Task: estimate the HSE06 result for missing oxygen atom in a low-density amorphous InGaZnO4 network of 5.24 g/cm³ (mean over 3 sites with 1 In + 1 Ga + 1 Zn around the O site) (remark: a learned potential made the glass; probably too shallow; leaves out levels buried in the valence band).
Answer: EKS − E_CBM for the filled defect level, q = 0 -1.55 eV

Q: What does DD-PBE0 give for V_O in amorphous In-Ga-Zn-O (In:Ga:Zn = 3:1:2 at. ratio) (mean over sites) (remark: a learned potential made the glass; may be too deep; leaves out levels buried in the valence band, so may be too shallow; some of its traps are shallow in r2SCAN, and may ionise in a larger cell)?
A: The EKS − E_CBM for the filled defect level, q = 0 is -1.71 eV.

Q: What does HSE06 give for an O vacancy holding one H in amorphous In-Zn oxide (In:Zn = 2:1) (mean over 5 sites with 3 In + 1 Zn around the site) (remark: a learned potential made the glass; not checked against measurements; leaves out levels buried in the valence band; some of its traps are shallow in r2SCAN, and may ionise in a larger cell)?
A: The EKS − E_CBM for the filled defect level, q = -1 is -0.49 eV.

Q: What does DD-PBE0 give for interstitial H in amorphous In-Ga-Zn oxide (In:Ga:Zn = 1:1:2) (mean over sites) (remark: a learned potential made the glass; not checked against measurements; leaves out levels buried in the valence band, so may be too shallow; some of its traps are shallow in r2SCAN, and may ionise in a larger cell)?
A: The filled Kohn-Sham defect level relative to the conduction band minimum (charge -1, as a hydroxyl beside two trapped electrons) is -1.65 eV.

Q: What does DD-PBE0 give for interstitial H in amorphous In-Ga-Zn oxide (In:Ga:Zn = 1:3:6) (mean over sites) (remark: a learned potential made the glass; not checked against measurements; leaves out levels buried in the valence band, so may be too shallow; some of its traps are shallow in r2SCAN, and may ionise in a larger cell)?
A: The filled Kohn-Sham defect level relative to the conduction band minimum (charge -1, as a hydroxyl beside two trapped electrons) is -2.01 eV.

Task: estimate the r2SCAN result for interstitial H in amorphous Ga2O3 (mean over sites) (remark: a learned potential made the glass; not checked against measurements; leaves out levels buried in the valence band, so may be too shallow; some of its traps are shallow in r2SCAN, and may ionise in a larger cell).
Answer: filled Kohn-Sham defect level relative to the conduction band minimum (charge -1, as a hydroxyl beside two trapped electrons) -1.26 eV

Q: What does r2SCAN give for an O vacancy with one H inside, in amorphous InGaO (cation ratio In:Ga = 3:1) (mean over sites) (remark: a learned potential made the glass; not checked against measurements; leaves out levels buried in the valence band, so may be too shallow; some of its traps are shallow in r2SCAN, and may ionise in a larger cell)?
A: The EKS − E_CBM for the filled defect level, q = -1 is -0.05 eV.

Task: estimate the r2SCAN result for interstitial hydrogen in amorphous indium gallium zinc oxide (In:Ga:Zn = 2:1:1) (mean over sites) (remark: a learned potential made the glass; not checked against measurements; leaves out levels buried in the valence band, so may be too shallow; some of its traps are shallow in r2SCAN, and may ionise in a larger cell).
Answer: filled Kohn-Sham defect level relative to the conduction band minimum (charge -1, as a hydroxyl beside two trapped electrons) -0.24 eV

Q: What does r2SCAN give for an O vacancy holding one H in amorphous In-Ga-Zn oxide (In:Ga:Zn = 1:1:4) (mean over sites) (remark: a learned potential made the glass; not checked against measurements; leaves out levels buried in the valence band, so may be too shallow; some of its traps are shallow in r2SCAN, and may ionise in a larger cell)?
A: The EKS − E_CBM for the filled defect level, q = -1 is -0.12 eV.

Task: estimate the DD-PBE0 result for interstitial hydrogen in amorphous indium gallium zinc oxide (In:Ga:Zn = 2:3:1) (mean over sites) (remark: a learned potential made the glass; not checked against measurements; leaves out levels buried in the valence band, so may be too shallow; some of its traps are shallow in r2SCAN, and may ionise in a larger cell).
Answer: filled Kohn-Sham defect level relative to the conduction band minimum (charge -1, as a hydroxyl beside two trapped electrons) -1.88 eV

Q: What does HSE06 give for V_O in a-Ga-Zn-O (Ga:Zn = 1:5) (mean over sites) (remark: a learned potential made the glass; probably too shallow; leaves out levels buried in the valence band, so may be too shallow)?
A: The EKS − E_CBM for the filled defect level, q = 0 is -1.62 eV.

Q: What does HSE06 give for hydrogen interstitial defect in a-In-Zn-O, In/Zn = 1/1 (mean over sites) (remark: a learned potential made the glass; not checked against measurements; leaves out levels buried in the valence band, so may be too shallow; some of its traps are shallow in r2SCAN, and may ionise in a larger cell)?
A: The filled Kohn-Sham defect level relative to the conduction band minimum (charge -1, as a hydroxyl beside two trapped electrons) is -0.55 eV.